First-principles data

When Na2BaMgP2O8 (P-3m1) is calculated with HSE06@PBE, the calculated smallest direct gap is 6.894 eV.

We ran GGA-PBEsol on BaSrP4O12 (P2/m) (+2.25% shear strain between [100] and [010]) and found that its calculated smallest direct gap is 5.264 eV.